Computed values

LAK on r2SCAN geometries run on a-InGaZnO4 (cooling rate 270 K/ps), Zn atom (bonded to 4 O; 3.42 Å from the defect) at an O vacancy holding one H (charge -1; as H on metal; the missing O was bonded to 1 In, 1 Ga and 2 Zn; nearest metals Ga at 1.9 Å, Zn at 2.1 Å, In at 2.3 Å, Ga at 2.4 Å and Zn at 2.5 Å) (remark: such values missed their lab check; a learned potential made the glass; metals trap two of the electrons, and in HSE06 such forms are almost never as stable as charge +1) finished: quadrupole coupling C_Q of ⁶⁷Zn = 39.5 MHz